Formula & Functional & Remark & Mean In-O bond length [Å] & Mean Sn-O bond length [Å] & Mean Zn-O bond length [Å] \\
\hline
amorphous InSnZnO with metal composition In:Sn:Zn = 3:1:2 in atomic ratio & r2SCAN & a learned potential made the glass & 2.190 & 2.082 & 2.032 \\